Calculated properties

* Y4SiAsS2 (space group P2/m): HSE06 hybrid DFT (remark: doubtful) D(E) averaged from about 0.4 eV below to about 0.4 eV above EF 0.185 states/eV per atom
* Cu2AgI4 (space group No. 111), neutral I-site vacancy, 28-atom simulation cell: HSE06 hybrid DFT D(E) averaged from about 0.4 eV below to about 0.4 eV above EF 0.541 states/eV per atom
* V2Ti2GeSi (space group No. 99), Mo incorporated on the vanadium sublattice, on 1 of 8 sublattice sites: MS1 D(E) averaged from about 0.4 eV below to about 0.4 eV above EF 0.540 states/eV per atom
* Rh2UB2C (space group No. 139), La incorporated on the U sublattice, with 11.1% lanthanum: DFT-LDA D(E) averaged from about 0.4 eV below to about 0.4 eV above EF 1.040 states/eV per atom, spin polarization near the Fermi level 55.21 %, net spin magnetization integrated over the cell 13.81 Bohr magnetons, largest local magnetic moment (spin contribution) 1.516 Bohr magnetons